First-principles data

[DFT (PBEsol)] hexagonal Na3Bi (0001) surface (P63/mmc, no. 194), film 4.8 angstroms in thickness: specific surface energy = 0.28 J/m²
[DFT (PBE)] hexagonal HfZr (P-6m2, no. 187), neutral V_Zr center, 36-site supercell: electronic DOS in a window of about ±0.4 eV centered on the Fermi energy = 1.022 states/eV per atom
[PBE+D3(BJ)] monoclinic Bi3SbTe6 (Cm, no. 8), free-standing 2D crystal, 2-layer-thick film: average nearest-neighbor distance = 3.061 Å, thickness excluding van der Waals radii = 17.64 Å, average interlayer spacing = 10.11 Å
[DFT (PBE)] diamond-cubic Ge, P_Ge center, 1/54 substitution (remark: doubtful): substitution energy = 0.13 eV
[PET-OMat-S (machine-learned potential)] rhombohedral V2CO (R-3m, no. 166): K0 = 188 GPa
[DFT (PBE)] ZB InP (110) surface, film 12.6 angstroms in thickness: specific surface energy = 0.58 J/m² [experiment: surface energy 0.86 J/m² ((110) face, fracture surface energy)]
[MACE-MPA-0 (machine-learned potential)] rhombohedral HgZnSeTe (R3m, no. 160), neutral Se_Hg center, 28-site supercell, all Δμ = 0 relative to the elemental phases: E_form = 0.74 eV
[DFT (LDA)] cubic Hg4TeS3 (P-43m, no. 215), neutral V_S center, 32-site supercell, all Δμ = 0 relative to the elemental phases (remark: doubtful: it includes the strain energy of another functional's geometry): E_form = 1.32 eV
[DFT (PBE)] Ge2SnN4 (P21/m): average volume per atom = 14.1 Å3/atom
[DFT (PBEsol)] monoclinic TaNbO3 (Cm, no. 8), neutral V_O center (next to 1 Nb and 2 Ta), 30-site supercell, all Δμ = 0 relative to the elemental phases: E_form = 5.80 eV
[DFT (LDA)] tetragonal YCuCoP2 (100) surface (I-4m2, no. 119), film 3.9 angstroms in thickness (remark: doubtful: it includes the strain energy of another functional's geometry): specific surface energy = 1.55 J/m²
[SevenNet-l3i5 (machine-learned potential)] Ba3CdF8 (Pm), La substituting for Ba (site 1 of 3), 1 in 6: substitution energy = -0.91 eV
[optB88-vdW] trigonal HfPtSe4 (P-3m1, no. 164), neutral Pt_Se center (next to 3 Hf), 24-site supercell: electronic DOS in a window of about ±0.4 eV centered on the Fermi energy = 0.054 states/eV per atom
[DFT (PBEsol)] Pd5Al3 (Pbam), neutral Pd vacancy (next to 5 Al and 7 Pd), 32-atom cell: average outward movement of the atoms coordinating the defect site = -0.043 Å, largest displacement of a host atom = 0.144 Å
[r2SCAN+rVV10+SOC] monoclinic SnGeF4 (P21, no. 4), free-standing 2D crystal, 2-layer-thick film: EA = 2.46 eV
[DFT (PBEsol)] orthorhombic BaSrZn2O2S2 (010) surface (Amm2, no. 38), film 9.6 angstroms in thickness: specific surface energy = 0.81 J/m²